Computed values

- GaInO4Zn (space group P2/m), oxygen–indium divacancy, Ga and Zn ordered in rows, charge 0, spin 1/2, on the In site with 6 O at a mean 2.19 Å and the O site with 3 In and 1 Zn at a mean 2.12 Å, about Cs symmetry, nucleus: Ga with 5 O at 1.87 to 2.17 Å, 4.81 Å from the atom with the most spin, mean of 2 alike: DD-PBE0 on HSE06 geometries ⁶⁹Ga quadrupole coupling constant 8.63 MHz, N↑ − N↓ in the atom's Voronoi cell 0.000 electrons
- clean RuAl(110), Cl atom (bonded to W, and to Al and 2 Ru of the surface) of intact adsorbed WCl6, coverage 1.00 per nm²: r2SCAN on r2SCAN+rVV10 geometries (remark: at best metastable, as a reacted form is lower) Bader atomic charge q(Cl) in the electronic ground state -0.66 e, atoms-in-molecules (AIM) charge on Cl with the core vacancy present and its charge counted -0.14 e, change in adsorbate Bader electron population from the ground state to the core-hole state (overestimates electron transfer) 0.65
- Cs adatom defect in free-standing monolayer WS2 (2H phase): hybrid DFT (HSE06) (remark: such sites, shapes and spins missed their lab check) net spin magnetic moment (q = +1) 0.0 μ_B, shortest Cs–S bond length, charge state +1 3.61 angstrom, elevation of the cesium atom above the sheet's outer plane of atoms with charge +1 3.10 angstrom, Bader charge of the Cs atom in charge state +1 0.94 e
- gas-phase dissociation SiEtCl2⁻ → SiEtCl⁻ + Cl: ωB97M-V//ωB97X-D3(BJ) (remark: not checked against measurements) ΔE_diss(0 K) 4.79 eV